First-principles data

| Crystal | Symmetry | Case | Method | Remark | Result |
|---|---|---|---|---|---|
| cubic intermetallic ZnCu3 | Fm-3m | - | r2SCAN+SOC | - | density of electronic states g(E) within roughly 0.2 eV on either side of the Fermi level 0.280 states/eV per atom |
| Sr2CuN2 | I4/mmm | - | HSE06 | - | density of electronic states g(E) within roughly 0.2 eV on either side of the Fermi level 0.613 states/eV per atom |
| tetragonal dibarium nitride | P4/nmm | - | r²SCAN | doubtful | density of electronic states g(E) within roughly 0.2 eV on either side of the Fermi level 0.521 states/eV per atom |
| cubic intermetallic NbTiMo2 | F-43m | - | HSE06 | - | density of electronic states g(E) within roughly 0.2 eV on either side of the Fermi level 0.917 states/eV per atom; avg. Fermi velocity v_F 6.201 10⁵ m/s; modulus of rigidity (Hill average) 50.80 GPa; VRH-averaged elastic modulus E 141.2 GPa; second-order elastic constant C11 333.3 GPa; second-order elastic constant C12 153.4 GPa |
| cubic intermetallic AlHfPtPd | F-43m | - | GGA-PBEsol | - | density of electronic states g(E) within roughly 0.2 eV on either side of the Fermi level 0.542 states/eV per atom; avg. Fermi velocity v_F 5.027 10⁵ m/s; unscreened plasma energy averaged over polarisation directions 4.888 eV; ρ_0λ averaged over transport directions 11.28 10⁻¹⁶ Ω m² |
| orthorhombic intermetallic Pd4Au | Immm | +1% biaxial strain in the (010) plane | HSE06 | - | density of electronic states g(E) within roughly 0.2 eV on either side of the Fermi level 0.910 states/eV per atom |
| NbMoCu2Al4 | P-4m2 | - | MS-PBEl | - | density of electronic states g(E) within roughly 0.2 eV on either side of the Fermi level 0.648 states/eV per atom |
| tetragonal intermetallic Ti2Ru3IrAl2 | P4/mmm | - | HSE12s+SOC | - | density of electronic states g(E) within roughly 0.2 eV on either side of the Fermi level 0.218 states/eV per atom |